MnRb2GeI6 in P1, no. 1 | r²SCAN+U+rVV10 | magnetic moment: 0.00 μB per atom
CeCoF6 in R-3m | r²SCAN+U | magnetic moment: 0.00 μB per atom
K3Ce2ScSe6 in C2/m | r²SCAN+rVV10 | magnetic moment: 0.00 μB per atom
MnCl2·H2O in Pnma | r²SCAN+U+rVV10 | magnetic moment: 0.00 μB per atom
Fe9Ti2Zr in R-3m, no. 166 | r2SCAN | magnetic moment: 1.46 μB per atom
CaFe2O10P2 in Fddd, no. 70 | r²SCAN+U | magnetic moment: 0.53 μB per atom
Mn3Ni3S8 in R-3m, no. 166 | r2SCAN | magnetic moment: 0.51 μB per atom
Sn2La5 in C2/c, no. 15 | r2SCAN | magnetic moment: 0.00 μB per atom
FeTaO4 in P2/c | r²SCAN+U | magnetic moment: 0.00 μB per atom
GdSn3 in Pm-3m | r2SCAN | magnetic moment: 0.00 μB per atom
Ca5Pd2Si in I4/mcm | r2SCAN | magnetic moment: 0.07 μB per atom
Rh2NiCa2 in Immm, no. 71 | r2SCAN | magnetic moment: 0.00 μB per atom
ReRb2F7 in C2/c, no. 15 | r2SCAN | magnetic moment: 0.00 μB per atom
ReTl2Cl5F in I4mm, no. 107 | r²SCAN+rVV10 | magnetic moment: 0.00 μB per atom
Co2CdKBr8 in P1, no. 1 | r²SCAN+U+rVV10 | magnetic moment: 0.50 μB per atom
ZnRuNi2N in P4/mmm, no. 123 | r2SCAN | magnetic moment: 0.05 μB per atom
GdCeCl3 in C2/m, no. 12 | r²SCAN+U | magnetic moment: 0.00 μB per atom
Mg2CrO5B in Pbam, no. 55 | r²SCAN+U | magnetic moment: 0.00 μB per atom
ZrTi4Te8 in R-3m | r²SCAN+rVV10 | magnetic moment: 0.22 μB per atom
NiCd2F6 in P42/mnm, no. 136 | r²SCAN+U | magnetic moment: 0.00 μB per atom
Pu2LiRb3O9 in P-3m1, no. 164 | r²SCAN+U | magnetic moment: 0.00 μB per atom
ordered W0.5Mo0.5Cr in Fm-3m, no. 225 | r2SCAN | magnetic moment: 0.07 μB per atom
MnSi4P4 in P1, no. 1 | r2SCAN | magnetic moment: 0.11 μB per atom
VRu2Ge in P4/mmm, no. 123 | r2SCAN | magnetic moment: 0.00 μB per atom